transition-state theory on r²SCAN+rVV10 run on amorphous Si40O70 (SiOₓ, x = 1.75), reaction Si-Si + HCl → Si-Cl + H-Si of one molecule with one Si-Si bond, local geometry of one site picked for a low-lying saddle point: 2.35 Å bond from the attacked Si (bound to 3 O, 1 Si) to the leaving Si (bound to 3 O, 1 Si, angles to the bond 105°, 112° and 116°) (remark: not checked against measurements; the glass is a bond-switching model; other bonds change too; no tunnelling or back reaction) finished: log₁₀ A (pre-exponential factor A in s⁻¹, with zero-point correction, 900 °C) = 12.4
transition-state theory on r²SCAN+rVV10 run on vitreous ZrO2, reaction Zr-O + H2S → Zr-SH + H-O of one molecule with one Zr-O bond, one bond chosen as representative, 2.18 Å long, coordination 7 O at the attacked Zr and 3 Zr at the leaving O, angles to the bond at that O 102° and 103° (remark: not checked against measurements; a learned potential made the glass; other bonds change too; the attacked bond doesn't fully break; a higher saddle may lie on the way; no tunnelling or back reaction) finished: log₁₀ A (pre-exponential factor A in s⁻¹, with zero-point correction, 25 °C) = 14.0, log₁₀ A (pre-exponential factor A in s⁻¹, with zero-point correction, 400 °C) = 13.4, log₁₀ A (pre-exponential factor A in s⁻¹, with zero-point correction, 900 °C) = 13.3